Task: estimate the DFT-HSE06 result for Y₃AlO₆ [Cmc2₁].
Answer: lattice contribution to the a-axis thermal conductivity at 300 K (HSE06 + BTE) 4.58 W m⁻¹ K⁻¹, b-axis lattice thermal conductivity at 300 K (HSE06, phonon BTE) 3.22 W m⁻¹ K⁻¹, HSE06 lattice thermal conductivity κ_lat in the c direction at 300 K from the phonon Boltzmann equation 5.88 W m⁻¹ K⁻¹, phonon MFP at 50% of cumulative κL at 300 K from the HSE06 Boltzmann transport equation 35.8 nm, orientation-averaged phonon thermal conductivity at 300 K excluding phonon-isotope scattering (BTE with the HSE06 hybrid functional) 4.56 W m⁻¹ K⁻¹ and relative contribution of four-phonon processes to the scattering of heat-carrying modes at 300 K, from the Boltzmann transport equation with HSE06 6.9 %

Task: estimate the DFT-HSE06 result for Ca₃GaAs₃ [Pnma].
Answer: lattice contribution to the a-axis thermal conductivity at 300 K (HSE06 + BTE) 1.49 W m⁻¹ K⁻¹, b-axis lattice thermal conductivity at 300 K (HSE06, phonon BTE) 2.94 W m⁻¹ K⁻¹, HSE06 lattice thermal conductivity κ_lat in the c direction at 300 K from the phonon Boltzmann equation 1.23 W m⁻¹ K⁻¹, phonon MFP at 50% of cumulative κL at 300 K from the HSE06 Boltzmann transport equation 15.3 nm, orientation-averaged phonon thermal conductivity at 300 K excluding phonon-isotope scattering (BTE with the HSE06 hybrid functional) 1.90 W m⁻¹ K⁻¹ and relative contribution of four-phonon processes to the scattering of heat-carrying modes at 300 K, from the Boltzmann transport equation with HSE06 6.0 %

Q: What does DFT-HSE06 give for baddeleyite-type NbON [P21/c]?
A: The lattice contribution to the a-axis thermal conductivity at 300 K (HSE06 + BTE) is 20.09 W m⁻¹ K⁻¹, the b-axis lattice thermal conductivity at 300 K (HSE06, phonon BTE) is 21.21 W m⁻¹ K⁻¹, the HSE06 lattice thermal conductivity κ_lat in the c direction at 300 K from the phonon Boltzmann equation is 20.24 W m⁻¹ K⁻¹, the phonon MFP at 50% of cumulative κL at 300 K from the HSE06 Boltzmann transport equation is 53.4 nm, the orientation-averaged phonon thermal conductivity at 300 K excluding phonon-isotope scattering (BTE with the HSE06 hybrid functional) is 20.58 W m⁻¹ K⁻¹ and the relative contribution of four-phonon processes to the scattering of heat-carrying modes at 300 K, from the Boltzmann transport equation with HSE06 is 2.4 %.

Task: estimate the DFT-HSE06 result for Ruddlesden–Popper Sr₃Ti₂O₇ [I4/mmm].
Answer: lattice contribution to the a-axis thermal conductivity at 300 K (HSE06 + BTE) 5.34 W m⁻¹ K⁻¹, b-axis lattice thermal conductivity at 300 K (HSE06, phonon BTE) 5.34 W m⁻¹ K⁻¹, HSE06 lattice thermal conductivity κ_lat in the c direction at 300 K from the phonon Boltzmann equation 2.62 W m⁻¹ K⁻¹, phonon MFP at 50% of cumulative κL at 300 K from the HSE06 Boltzmann transport equation 2.7 nm, orientation-averaged phonon thermal conductivity at 300 K excluding phonon-isotope scattering (BTE with the HSE06 hybrid functional) 4.44 W m⁻¹ K⁻¹ and relative contribution of four-phonon processes to the scattering of heat-carrying modes at 300 K, from the Boltzmann transport equation with HSE06 15.7 %